## tetragonal magnesium boronitride (Mg<sub>3</sub>BN<sub>3</sub>) (P4/mmm), platinum at the boron position (Pt<sub>B</sub>), 1 in 8
r2SCAN+rVV10 results
M<sub>tot</sub> per cell: 3 Bohr magnetons
highest spin magnetic moment among all atomic sites: 0.575 Bohr magnetons

## AuLaAs, thin (11-20)-oriented layer, about 9 Å thick (on the ordered crystal's own axes), with Cu for the outermost Au
HISS results
computed VBM–CBM gap: 0.00 eV

## Hf<sub>3</sub>SSe<sub>2</sub>Te<sub>3</sub>, neutral selenium antisite on the sulfur site (Se<sub>S</sub>) in a sheet, 36-atom cell
PBEsol results
workfunction: 4.81 eV

## FePt2 (I4/mmm), (110) surface, 9.6 Å film
HSEsol results
workfunction: 5.01 eV

## cubic AlIrZrMg (F-43m), gallium at the aluminum position (Ga<sub>Al</sub>), 12.5% Ga
DD-r2SCANH results
computed largest energy gap near the Fermi level: 1.364 eV
computed occupied-unoccupied gap: 1.364 eV

## tetragonal PdMn<sub>7</sub>N<sub>2</sub> (P4/mmm), carbon at the nitrogen position (C<sub>N</sub>), 1 in 8
r2SCAN results
N(E) within ~0.4 eV of E<sub>F</sub>: 0.777 states/eV per atom
degree of spin polarisation around E<sub>F</sub>: 28.06 %
M<sub>tot</sub> per cell: 80.39 Bohr magnetons
highest spin magnetic moment among all atomic sites: 3.481 Bohr magnetons

## monoclinic AlCuAg (P2<sub>1</sub>/m), (010) slab, 4.4 Å film
r2SCAN results
remark: doubtful
N(E) within ~0.2 eV of E<sub>F</sub>: 0.551 states/eV per atom

## rhombohedral Al<sub>3</sub>GaPSb<sub>3</sub> (R3m), (11-20) slab, 8.5 Å film
HSE03+SOC results
computed VBM–CBM gap: 1.23 eV

## La2IrGe3 (Fmmm), Fe substituting for Ir, 1 in 4
r2SCAN results
N(E) within ~0.4 eV of E<sub>F</sub>: 0.453 states/eV per atom
degree of spin polarisation around E<sub>F</sub>: -8.81 %
M<sub>tot</sub> per cell: 1.93 Bohr magnetons
highest spin magnetic moment among all atomic sites: 2.564 Bohr magnetons

## hexagonal Al<sub>2</sub>Cu<sub>4</sub>HfSr (P-6m2), neutral strontium interstitial (Sr<sub>i</sub>), 32-atom cell
HISS results
N(E) within ~0.4 eV of E<sub>F</sub>: 0.301 states/eV per atom

## β-Pt<sub>3</sub>Nb, bismuth at the niobium position (Bi<sub>Nb</sub>) (site 2 of 2), 1 in 8
PBEsol results
substitutional energy: 2.97 eV

## ZrTa2NbN4 (P-6m2)
PBEsol results
elastic tensor component C<sub>33</sub>: 645.2 GPa
elastic tensor component C<sub>44</sub>: 183.9 GPa
isotropic Poisson ratio (VRH): 0.247
isotropic aggregate V<sub>P</sub>: 7.163 km s⁻¹
shear sound speed (polycrystalline): 4.154 km s⁻¹
elastic Debye temperature θ<sub>D</sub>: 622.5 K

## Co2ZnAl3 (P4/mmm), (101) surface, 10.9 Å film
HSE06 results
total magnetic moment per atom: 0.34 μ_B/atom

## MgCu4Zn3 (P4/mmm), Ga substituting for Zn (site 3 of 3), 1 in 12
BEEF-vdW results
N(E) within ~0.4 eV of E<sub>F</sub>: 0.251 states/eV per atom

## trigonal BiInCsH (P3m1), (11-20) slab, 7.1 Å film
MVS results
conduction band minimum below the vacuum level: 2.36 eV

## tetragonal Cu<sub>3</sub>Ag<sub>5</sub> (P4mm), iron at the copper position (Fe<sub>Cu</sub>) (site 1 of 3), 1 in 12
PBEsol results
N(E) within ~0.4 eV of E<sub>F</sub>: 0.367 states/eV per atom
degree of spin polarisation around E<sub>F</sub>: -23.16 %
M<sub>tot</sub> per cell: 2.766 Bohr magnetons
highest spin magnetic moment among all atomic sites: 2.832 Bohr magnetons

## Nb3N2 (R-3c), (0001) surface, 10.3 Å film
HISS results
workfunction: 5.01 eV

## MnFe11Ir4 (Pm-3m)
MACE-MPA-0 (machine-learned potential) results
atomic volume: 12.9 Å³ per atom

## rhombohedral Ru<sub>3</sub>MoGe<sub>4</sub> (R3)
r2SCAN results
ρ: 9.831 g cm⁻³
average nearest-neighbor distance: 2.452 angstrom
lattice constant a: 6.910 angstrom
c lattice constant: 8.451 angstrom
average nearest-neighbor distance around Ru (CN = 13): 2.794 angstrom
average nearest-neighbor distance around Mo (CN = 13): 2.794 angstrom

## Co2Ge3 (C2/c)
LDA results
N(E) within ~0.2 eV of E<sub>F</sub>: 0.484 states/eV per atom

## monoclinic ZrHfGe<sub>2</sub>O<sub>8</sub> (Pm), neutral interstitial hydrogen (H<sub>i</sub>), 24-atom cell, from the pure elements
MACE-MPA-0 (machine-learned potential) results
energy of formation: -0.47 eV

## tetragonal Al<sub>4</sub>Ag<sub>5</sub> (I4/mmm), (110) slab, 12.3 Å film
PBEsol+D3(BJ) results
remark: doubtful: it includes the strain energy of another functional's geometry
E<sub>surf</sub>: 1.64 J/m2

## hexagonal ZnMgSr (P-6m2), (11-20) slab, 9.6 Å film
MACE-MPA-0 (machine-learned potential) results
E<sub>surf</sub>: 0.57 J/m2

## IrRhAl4, (010) film, about 7 Å thick (on the ordered crystal's own axes), with Ni for the outermost Al
HSE06 results
N(E) within ~0.2 eV of E<sub>F</sub>: 0.315 states/eV per atom
degree of spin polarisation around E<sub>F</sub>: 3.58 %
highest spin magnetic moment among all atomic sites: 0.990 Bohr magnetons